{"compound": "amorphous InGaZnO₄ with a low mass density of 5.53 g cm⁻³", "system": "H atom (neighbours Zn at 1.69 Å (which has 2 O), Zn at 1.71 Å (3 O); nearest O at 2.82 and 3.01 Å) at an O vacancy holding two H (charge 0; as two H on metals; the missing O was bonded to 1 Ga and 2 Zn; nearest metals Zn at 1.7 Å, Ga at 2.2 Å, Zn at 2.6 Å, Zn at 3.3 Å and Ga at 3.7 Å)", "method": "LAK on r2SCAN geometries", "remark": "such values missed their lab check, which had only other elements; a learned potential made the glass; includes a lasting rearrangement of the glass", "quadrupole coupling C_Q of ²H [MHz]": 0.056, "field-gradient asymmetry η": 0.47}